Relaxed structures from a DFT study of the gas-phase insertion WBr5 + SiHCl → W(SiHBrCl)Br4

They can include metastable forms and fragments. Learned potentials proposed many of the starting structures.

A free molecule (5 Br, 1 Cl, 1 H, 1 Si and 1 W atoms, doublet), relaxed in ωB97X-D3(BJ):
9
pbc="F F F"
W -0.225 -0.419 -0.944
Br 1.027 -0.144 -2.959
Br 0.981 -2.255 0.135
Br -1.742 1.468 -0.971
Br -2.047 -1.9 -1.382
Cl -0.853 1.861 2.328
Si 0.211 0.425 1.362
H 0.871 -0.349 2.422
Br 1.777 1.315 0.009

The reactants' complex (5 Br, 1 Cl, 1 H, 1 Si and 1 W atoms, doublet), relaxed in ωB97X-D3(BJ):
9
pbc="F F F"
W 0.158 -0.807 -0.486
Br -1.254 -2.335 -1.625
Br 2.41 -1.404 -1
Br 0.292 1.02 -2.067
Br -2.035 0.26 0.479
Br 0.4 -1.902 1.686
Si -0.316 1.397 1.735
H 0.666 0.58 0.591
Cl -0.322 3.191 0.688
